Relaxed structures from a DFT study of Zn on Ga's site at the perfect screw dislocation in GaAs (F-43m)

They can include metastable forms and reference structures, such as a clean host or a free molecule. Learned potentials proposed many of the starting structures, and made any amorphous part.

The defect in the dipole's cell (As288Ga287Zn), relaxed in r2SCAN:
576
Lattice="21.2493 -19.6576 2.0034 20.655 19.6576 -2.0062 0 0 16.0337" pbc="T T T"
Ga 30.109 10.233 -0.968
As 27.778 9.464 -0.756
Ga 13.837 6.892 -0.678
As 13.842 9.345 -0.749
As 25.47 6.179 -0.565
Ga 16.156 10.181 -0.6
Ga 23.126 10.26 -0.571
As 16.153 12.635 -0.564
Ga 25.431 13.558 -0.595
As 18.512 6.124 -0.507
Ga 20.823 6.964 -0.49
As 20.812 9.42 -0.533
As 23.115 12.718 -0.51
Ga 18.461 13.478 -0.477
Ga 18.541 3.671 -0.361
As 18.438 15.932 -0.328
Ga 20.735 16.785 -0.298
Ga 40.717 0.397 0.024
As 20.66 19.234 -0.032
Ga 5.787 0.485 0.112
Ga 30.001 0.524 0.248
As 25.698 -3.657 0.384
Ga 14.12 -2.954 0.385
As 5.686 2.925 0.386
Ga 28.015 -2.812 0.462
Ga 35.936 3.608 0.458
Ga 8 3.699 0.621
As 11.852 -3.881 0.695
As 33.657 2.72 0.655
As 8.007 6.165 0.733
As 30.406 -6.94 0.833
Ga 11.811 -6.297 0.777
Ga 31.295 6.954 0.914
As 10.335 9.405 0.98
As 31.292 9.414 0.988
As 9.459 -6.968 1.121
Ga 10.327 6.944 1.062
Ga 32.713 -6.123 1.191
As 28.946 6.249 1.217
Ga 12.665 10.181 1.205
As 32.703 -3.641 1.272
As 12.725 2.786 1.33
Ga 28.962 3.824 1.293
Ga 26.619 10.278 1.291
As 15.017 6.092 1.372
Ga 24.308 6.996 1.447
As 17.325 9.378 1.422
As 24.299 9.453 1.417
As 26.617 12.741 1.362
Ga 14.982 13.454 1.426
Ga 7.04 -2.766 1.527
Ga 15.029 3.634 1.52
As 21.994 6.155 1.522
Ga 17.332 6.922 1.473
Ga 19.637 10.217 1.472
As 19.626 12.673 1.522
Ga 21.935 13.515 1.519
As 4.739 -3.639 1.583
Ga 35.035 -2.881 1.588
As 26.668 2.905 1.579
As 10.71 -0.566 1.661
As 19.713 2.851 1.68
Ga 22.017 3.699 1.665
As 21.9 15.968 1.678
As 34.886 -0.447 1.892
Ga 12.943 0.371 1.919
Ga 26.611 0.437 1.902
As 17.502 -0.451 2.024
As 24.341 -0.395 1.983
Ga 2.28 0.439 2.002
Ga 19.796 0.403 1.97
Ga 37.194 0.362 2.017
As 6.956 -0.33 2.095
As 20.001 -16.808 2.299
Ga 22.301 -15.954 2.31
As 22.197 -3.689 2.288
Ga 17.57 -2.903 2.277
Ga 24.5 -2.836 2.324
As 22.281 -13.499 2.449
As 19.922 -6.986 2.446
Ga 22.232 -6.143 2.447
As 15.269 -3.75 2.406
As 37.166 2.812 2.396
Ga 4.53 3.733 2.408
Ga 17.621 -12.743 2.499
Ga 24.592 -12.66 2.519
As 24.592 -10.202 2.549
Ga 19.932 -9.443 2.497
Ga 15.279 -6.205 2.544
As 15.312 -13.58 2.604
As 17.62 -10.282 2.55
As 26.911 -6.902 2.603
As 29.271 -3.622 2.601
Ga 10.61 -2.913 2.615
Ga 26.905 -9.357 2.679
As 9.173 3.015 2.722
Ga 32.502 3.65 2.723
Ga 12.966 -9.477 2.766
As 12.969 -7.026 2.778
Ga 29.243 -6.089 2.778
Ga 30.05 0.601 2.863
As 32.476 6.114 2.855
Ga 30.114 10.249 3.043
Ga 9.074 0.61 3.067
As 11.521 6.111 3.134
As 33.919 -7.025 3.19
Ga 8.289 -6.099 3.189
As 30.148 3.006 3.244
Ga 11.521 3.643 3.23
Ga 31.576 -2.902 3.342
Ga 13.839 6.92 3.333
Ga 27.789 7.007 3.274
As 13.831 9.381 3.262
As 27.785 9.464 3.269
As 8.313 -3.628 3.362
As 25.471 6.187 3.446
Ga 16.152 10.189 3.409
Ga 23.124 10.252 3.438
As 16.145 12.644 3.444
Ga 25.428 13.549 3.406
As 18.505 6.112 3.5
Ga 20.817 6.956 3.516
As 20.809 9.412 3.474
As 23.114 12.708 3.495
Ga 18.455 13.483 3.533
As 36.222 -3.754 3.563
Ga 3.543 -2.833 3.646
As 16.217 2.811 3.584
Ga 18.529 3.656 3.649
Ga 25.494 3.731 3.565
Ga 38.519 -2.903 3.694
As 23.188 2.889 3.688
As 18.427 15.939 3.684
Ga 20.727 16.791 3.715
As 27.928 -0.328 3.873
As 38.463 -0.451 3.95
As 3.386 -0.393 3.99
As 20.959 -0.422 3.998
Ga 16.263 0.372 3.968
Ga 23.238 0.439 3.969
Ga 33.928 0.355 4.041
Ga 40.748 0.401 4.003
As 20.64 19.24 3.996
As 13.935 -0.48 4.07
Ga 5.652 0.441 4.075
As 23.478 -16.77 4.29
Ga 18.815 -16.002 4.334
As 18.737 -3.724 4.295
Ga 21.037 -2.872 4.264
As 31.68 -0.562 4.3
Ga 18.761 -6.179 4.444
As 25.695 -3.635 4.388
Ga 14.076 -2.926 4.392
Ga 27.999 -2.763 4.439
As 5.707 2.91 4.396
As 18.8 -13.542 4.481
As 25.76 -13.471 4.53
Ga 21.11 -12.698 4.462
As 21.105 -10.239 4.503
Ga 23.419 -9.397 4.537
As 16.453 -7.019 4.534
As 23.412 -6.939 4.476
Ga 35.978 3.626 4.461
Ga 16.457 -9.475 4.571
Ga 25.728 -6.095 4.563
As 33.676 2.778 4.645
Ga 14.144 -12.759 4.651
Ga 28.073 -12.65 4.699
As 14.147 -10.306 4.721
As 28.075 -10.198 4.705
As 11.743 -3.661 4.681
Ga 7.994 3.836 4.681
As 30.413 -6.964 4.846
Ga 11.759 -6.147 4.778
As 7.985 6.257 4.757
Ga 30.402 -9.418 4.933
Ga 31.287 6.944 4.914
As 10.338 9.415 4.99
As 31.288 9.405 4.993
As 9.451 -6.944 5.139
Ga 10.331 6.958 5.069
Ga 32.766 -6.292 5.193
As 28.967 6.158 5.237
Ga 12.665 10.186 5.249
As 32.808 -3.878 5.268
Ga 28.972 3.687 5.338
Ga 26.607 10.288 5.298
As 12.718 2.736 5.368
As 15.011 6.074 5.376
As 17.324 9.372 5.424
As 24.294 9.449 5.428
As 26.601 12.741 5.374
Ga 14.982 13.445 5.448
Ga 7.061 -2.809 5.501
Ga 15.026 3.61 5.536
As 21.988 6.157 5.53
Ga 17.327 6.914 5.481
Ga 24.301 6.991 5.457
Ga 19.638 10.215 5.477
As 19.631 12.672 5.525
Ga 21.943 13.518 5.523
As 4.747 -3.655 5.582
Ga 35.079 -2.954 5.585
As 26.65 2.922 5.585
Ga 9.039 0.557 5.673
As 19.711 2.852 5.685
Ga 22.016 3.703 5.669
As 21.914 15.974 5.678
As 35.14 -0.506 5.944
Ga 19.779 0.401 5.947
Ga 26.75 0.48 5.854
As 17.497 -0.459 5.972
As 6.832 -0.388 6.024
As 24.441 -0.378 5.983
Ga 37.381 0.371 6.018
Ga 12.848 0.33 6.134
Ga 2.277 0.439 6.05
As 20.006 -16.808 6.301
Ga 22.305 -15.96 6.313
As 22.211 -3.679 6.303
Ga 17.56 -2.908 6.271
Ga 24.515 -2.822 6.339
As 15.261 -3.759 6.387
As 37.193 2.808 6.397
Ga 4.528 3.731 6.391
As 22.286 -13.503 6.455
Ga 17.627 -12.736 6.509
Ga 24.595 -12.661 6.529
Ga 19.936 -9.438 6.508
As 19.928 -6.979 6.459
Ga 15.276 -6.214 6.539
Ga 22.24 -6.136 6.459
As 15.316 -13.57 6.621
As 17.624 -10.277 6.563
As 24.589 -10.206 6.556
As 26.901 -6.925 6.605
As 29.226 -3.65 6.58
Ga 12.961 -9.481 6.741
Ga 26.907 -9.383 6.681
As 12.959 -7.025 6.726
As 9.167 2.871 6.654
Ga 29.222 -6.106 6.777
Ga 10.608 -3.014 6.828
Ga 32.445 3.633 6.779
As 31.648 -0.588 6.896
As 32.461 6.101 6.858
As 10.694 -0.588 7.084
As 11.506 6.103 7.137
Ga 30.108 10.234 7.05
Ga 8.268 -6.106 7.211
Ga 31.567 -3.013 7.154
Ga 11.476 3.641 7.205
Ga 27.779 7.015 7.247
As 33.913 -7.021 7.263
As 30.129 2.868 7.331
Ga 13.837 6.89 7.339
As 13.842 9.343 7.268
As 27.778 9.464 7.261
As 8.27 -3.649 7.403
Ga 16.157 10.175 7.416
Ga 23.126 10.26 7.446
Ga 25.431 13.558 7.423
As 18.511 6.124 7.51
As 25.47 6.18 7.452
Ga 20.823 6.964 7.527
As 20.811 9.42 7.484
As 16.156 12.628 7.451
As 23.115 12.718 7.508
Ga 18.463 13.474 7.539
As 36.216 -3.761 7.602
Ga 3.562 -2.825 7.647
As 16.241 2.818 7.6
Ga 25.491 3.724 7.599
Ga 38.513 -2.909 7.717
As 23.181 2.888 7.693
Ga 18.54 3.671 7.657
As 18.442 15.927 7.688
Ga 20.74 16.783 7.717
Ga 33.804 0.32 7.861
Ga 23.232 0.437 7.94
As 38.452 -0.462 8.022
As 3.489 -0.381 8.003
As 20.935 -0.418 7.99
As 27.787 -0.39 7.957
Ga 16.426 0.381 7.972
Ga 40.73 0.399 8.042
As 20.667 19.232 7.985
As 14.185 -0.502 8.058
Ga 5.79 0.485 8.128
As 23.472 -16.767 8.303
Ga 18.833 -15.993 8.342
As 18.722 -3.719 8.3
Ga 21.024 -2.868 8.267
Ga 29.998 0.555 8.315
As 25.701 -3.655 8.4
Ga 14.12 -2.954 8.402
As 5.686 2.925 8.404
As 18.807 -13.539 8.488
As 25.762 -13.47 8.542
Ga 21.115 -12.697 8.468
As 21.107 -10.241 8.51
Ga 23.419 -9.401 8.546
As 16.44 -7.014 8.543
As 23.411 -6.946 8.486
Ga 18.751 -6.176 8.452
Ga 28.017 -2.811 8.484
Ga 35.977 3.599 8.458
Ga 16.446 -9.474 8.58
Ga 25.726 -6.109 8.571
As 33.67 2.728 8.63
Ga 8 3.699 8.638
Ga 14.131 -12.752 8.661
Ga 28.069 -12.629 8.744
As 14.125 -10.286 8.729
As 28.075 -10.18 8.731
As 11.851 -3.88 8.713
Ga 11.81 -6.297 8.795
As 8.007 6.164 8.751
Ga 30.408 -9.407 8.945
As 30.404 -6.945 8.851
Ga 31.293 6.949 8.928
As 10.334 9.402 8.997
As 31.292 9.41 9.004
As 9.459 -6.967 9.14
Ga 10.327 6.942 9.079
Ga 32.713 -6.143 9.212
As 28.944 6.252 9.233
Ga 12.665 10.176 9.224
As 32.697 -3.662 9.303
As 12.725 2.786 9.347
Ga 28.961 3.828 9.307
Ga 26.618 10.278 9.308
As 15.016 6.092 9.39
As 17.324 9.379 9.44
As 24.298 9.453 9.435
As 26.616 12.741 9.379
Ga 14.983 13.446 9.439
Ga 7.04 -2.766 9.545
Ga 15.029 3.634 9.538
As 21.993 6.155 9.539
Ga 17.331 6.923 9.491
Ga 24.307 6.996 9.464
Ga 19.637 10.217 9.489
As 19.625 12.672 9.54
Ga 21.934 13.514 9.536
As 4.74 -3.639 9.601
Ga 35.033 -2.927 9.597
As 26.669 2.904 9.594
As 10.71 -0.566 9.678
As 19.713 2.852 9.697
Ga 22.017 3.699 9.682
As 21.899 15.967 9.696
As 34.885 -0.486 9.924
Ga 12.943 0.371 9.936
Ga 26.613 0.434 9.912
As 17.502 -0.451 10.041
As 24.342 -0.396 9.997
Ga 2.285 0.439 10.019
Ga 19.796 0.404 9.987
Ga 37.211 0.365 10.025
As 6.957 -0.33 10.113
As 20.005 -16.808 10.316
Ga 22.306 -15.954 10.328
As 22.196 -3.69 10.304
Ga 17.569 -2.904 10.294
Ga 24.499 -2.838 10.34
As 15.268 -3.751 10.423
As 37.163 2.808 10.418
Ga 4.529 3.732 10.426
As 22.282 -13.499 10.466
Ga 17.621 -12.749 10.516
Ga 24.592 -12.661 10.537
Ga 19.93 -9.446 10.514
As 19.921 -6.988 10.462
Ga 22.231 -6.145 10.464
As 15.307 -13.59 10.617
As 17.618 -10.287 10.567
As 24.591 -10.202 10.566
As 26.91 -6.904 10.62
Ga 15.279 -6.206 10.561
As 29.267 -3.627 10.62
Ga 10.61 -2.912 10.632
Ga 26.904 -9.359 10.696
As 9.173 3.015 10.74
Ga 12.966 -9.479 10.783
As 12.969 -7.028 10.795
Ga 29.241 -6.094 10.797
Ga 32.486 3.626 10.777
Ga 30.036 0.601 10.911
As 32.478 6.095 10.863
Ga 9.074 0.61 11.085
Ga 30.114 10.247 11.059
As 33.918 -7.032 11.211
Ga 8.289 -6.098 11.207
Ga 11.521 3.644 11.247
As 11.521 6.111 11.152
As 30.132 3.006 11.268
Ga 27.787 7.008 11.292
As 13.83 9.381 11.281
As 27.785 9.465 11.286
As 8.313 -3.627 11.38
Ga 31.568 -2.912 11.372
Ga 13.839 6.921 11.351
Ga 16.151 10.193 11.426
Ga 25.427 13.549 11.423
As 18.504 6.113 11.518
As 25.471 6.186 11.462
Ga 20.817 6.956 11.534
As 20.809 9.413 11.491
Ga 23.123 10.252 11.455
As 16.142 12.648 11.463
As 23.113 12.708 11.513
As 36.224 -3.765 11.577
As 16.217 2.812 11.601
Ga 25.496 3.73 11.582
Ga 18.453 13.486 11.55
Ga 38.52 -2.907 11.707
Ga 3.543 -2.833 11.664
As 23.189 2.888 11.704
Ga 18.529 3.657 11.666
As 18.422 15.94 11.703
Ga 20.722 16.791 11.732
As 27.914 -0.337 11.891
As 38.462 -0.457 11.962
As 3.386 -0.393 12.008
As 20.96 -0.422 12.014
Ga 16.263 0.372 11.985
Ga 23.239 0.438 11.984
Ga 40.747 0.399 12.014
As 20.634 19.24 12.012
As 13.935 -0.48 12.087
Ga 33.91 0.341 12.094
Ga 5.652 0.441 12.093
As 23.477 -16.771 12.309
As 18.737 -3.726 12.312
Ga 21.037 -2.873 12.28
As 31.658 -0.574 12.322
Ga 18.817 -16.006 12.353
As 25.691 -3.639 12.404
Ga 14.076 -2.926 12.409
As 5.707 2.91 12.413
As 18.797 -13.546 12.499
As 25.759 -13.472 12.547
Ga 21.108 -12.7 12.479
As 21.103 -10.242 12.52
As 23.409 -6.941 12.492
Ga 18.76 -6.181 12.461
Ga 27.997 -2.773 12.463
Ga 35.974 3.618 12.493
Ga 16.455 -9.479 12.588
Ga 23.417 -9.4 12.554
As 16.452 -7.022 12.55
Ga 25.725 -6.098 12.58
Ga 14.145 -12.769 12.669
Ga 28.072 -12.652 12.717
As 14.145 -10.314 12.737
As 28.074 -10.2 12.722
As 11.743 -3.661 12.698
As 33.675 2.766 12.685
Ga 7.994 3.836 12.698
Ga 11.759 -6.147 12.794
As 7.985 6.258 12.774
Ga 30.4 -9.419 12.95
As 30.41 -6.967 12.864
Ga 31.288 6.936 12.931
As 10.338 9.416 13.008
As 31.288 9.4 13.006
Ga 10.331 6.96 13.086
As 9.451 -6.945 13.155
Ga 32.762 -6.289 13.21
As 32.81 -3.879 13.289
As 28.965 6.159 13.254
Ga 12.664 10.191 13.267
Ga 26.607 10.288 13.315
As 12.719 2.736 13.385
Ga 28.969 3.691 13.371
As 15.011 6.075 13.393
As 17.323 9.376 13.442
As 24.294 9.448 13.444
As 26.6 12.741 13.39
Ga 7.059 -2.808 13.518
As 21.988 6.156 13.547
Ga 17.327 6.917 13.498
Ga 24.301 6.99 13.475
Ga 19.638 10.217 13.495
As 19.629 12.675 13.542
Ga 14.979 13.458 13.467
Ga 21.94 13.519 13.54
As 4.746 -3.655 13.6
Ga 35.085 -2.94 13.59
As 26.648 2.92 13.603
Ga 15.026 3.61 13.553
Ga 9.039 0.558 13.691
As 19.712 2.851 13.702
Ga 22.016 3.702 13.686
As 21.911 15.976 13.695
Ga 26.745 0.478 13.875
As 17.498 -0.459 13.988
As 35.122 -0.529 13.972
As 6.831 -0.387 14.043
As 24.438 -0.38 14
Ga 19.78 0.401 13.964
Ga 37.348 0.351 14.023
Ga 2.272 0.438 14.067
Ga 12.848 0.33 14.151
As 19.999 -16.812 14.323
Ga 22.3 -15.962 14.332
As 22.209 -3.681 14.32
Ga 17.56 -2.908 14.288
As 15.261 -3.759 14.403
Ga 24.514 -2.825 14.357
As 37.175 2.794 14.431
Ga 4.526 3.731 14.407
As 22.283 -13.506 14.473
Ga 17.624 -12.74 14.529
Ga 24.592 -12.664 14.546
Ga 19.934 -9.44 14.526
As 19.927 -6.981 14.476
Ga 22.238 -6.138 14.476
As 15.313 -13.576 14.641
As 17.622 -10.28 14.581
As 24.586 -10.209 14.573
As 26.896 -6.931 14.622
Ga 15.276 -6.215 14.555
As 29.22 -3.66 14.595
Ga 26.903 -9.386 14.698
As 12.959 -7.027 14.741
As 9.168 2.872 14.672
Ga 12.961 -9.484 14.757
Ga 29.215 -6.111 14.794
Ga 10.608 -3.014 14.844
Ga 32.451 3.632 14.844
As 31.673 -0.578 14.883
As 32.459 6.103 14.877
As 10.694 -0.588 15.101
Ga 8.268 -6.107 15.227
Ga 31.553 -2.981 15.156
Ga 11.477 3.642 15.222
As 11.506 6.104 15.154
As 33.912 -7.017 15.281
Ga 27.78 7.016 15.268
As 8.27 -3.649 15.419
As 30.127 2.864 15.354
As 36.207 -3.751 15.623
As 16.241 2.818 15.617
Ga 25.49 3.723 15.618
Ga 38.503 -2.903 15.734
Ga 3.559 -2.825 15.665
As 23.18 2.888 15.71
Zn 33.797 0.332 15.87
As 38.439 -0.458 16.036
As 3.485 -0.381 16.02
As 20.935 -0.418 16.007
As 27.773 -0.392 15.98
Ga 16.426 0.381 15.988
Ga 23.232 0.436 15.958
As 14.185 -0.503 16.074
As 23.47 -16.768 16.32
As 18.722 -3.718 16.317
Ga 21.025 -2.868 16.284
Ga 18.813 -16.001 16.364
As 18.803 -13.544 16.507
Ga 21.111 -12.701 16.485
As 21.105 -10.244 16.528
As 23.409 -6.948 16.503
Ga 18.751 -6.176 16.469
As 25.762 -13.47 16.558
Ga 16.445 -9.473 16.598
Ga 23.417 -9.403 16.563
As 16.44 -7.013 16.56
Ga 25.724 -6.111 16.588
Ga 14.129 -12.751 16.684
As 14.125 -10.285 16.745
As 28.076 -10.178 16.747
Ga 28.069 -12.628 16.76
Ga 30.409 -9.403 16.962
